Computed values

At the DFT (r2SCAN) level, CdZnS₂ (110) in Pmc2₁ (10.2 Å film) shows an ionization potential (IP) of 6.16 eV.
According to MACE-MPA-0 (machine-learned potential), a neutral magnesium vacancy (V_Mg) in Mg₃Pd₂Ag₃ in P6̄2m (24-atom cell, from the pure elements) has a ΔEf of 1.91 eV.